[DFT-r2SCAN] amorphous In-Ga mixed oxide with a molar In-to-Ga ratio of 1:2, O atom (bonded to 1 In and 2 Ga; 2.47 Å from the defect) at interstitial H (charge -1; as H on metal; nearest metals In at 1.9 Å, In at 1.9 Å, Ga at 2.7 Å, Ga at 2.8 Å and Ga at 3.3 Å) (remark: such values missed their lab check; a learned potential made the glass; usually not the lowest form at this charge): ¹⁷O QCC (C_Q) = 5.52 MHz, quadrupolar asymmetry parameter ηQ = 0.61